r²SCAN gives La4As3Te (space group Cmmm) a density of 6.12 g/cm³, an energy above competing phases of 11 meV/atom, a cohesive energy of 5.20 eV/atom and a states at Fermi level of 0.27 per eV per atom.